With OFR2, we obtain for Al2Hf3B4 (R32) a volume per atom of 12.3 Å3/atom. With GGA-PBEsol, we obtain for In2Al3P4Sb (R3m) (-1% biaxial strain in the (11-20) plane) a volume per atom of 23.7 Å3/atom.